Simulation summary

PBE run on Ga2AlP2As [P3m1], -2.4% biaxial strain in the (0001) plane finished: computed smallest direct gap = 1.396 eV
HSE06@PBE run on Ge3N8Si3 [Cc, no. 9], under biaxial strain of -1.2% in the (001) plane finished: computed smallest direct gap = 5.027 eV
SevenNet-0 (machine-learned potential) run on Hf2N4NbZr [P2/m, no. 10] finished: formation energy = -1.58 eV/atom
LDA run on Al5As4P [R3m, no. 160] (remark: doubtful: it includes the strain energy of another functional's geometry) finished: formation energy = -0.52 eV/atom